a-InGaZnO4 obtained at a quenching rate of 270 K ps⁻¹, Zn atom (bonded to 4 O; 3.24 Å from the defect) at an O vacancy holding one H (charge +1; as H on metal; the missing O was bonded to 2 In and 2 Zn; nearest metals Zn at 2.0 Å, Zn at 2.0 Å, In at 2.1 Å, Zn at 3.2 Å and Ga at 3.3 Å) | r2SCAN (remark: not checked against measurements; a learned potential made the glass; includes a lasting rearrangement of the glass; without the cell's charged background, about 0.2 eV higher per unit of positive charge; with the core hole its sign may differ) | initial-state Zn 1s binding-energy shift (relative to its element's mean in the defect-free film): -0.05 eV | initial-state Zn 1s binding-energy shift (relative to the same atom without the defect): -0.03 eV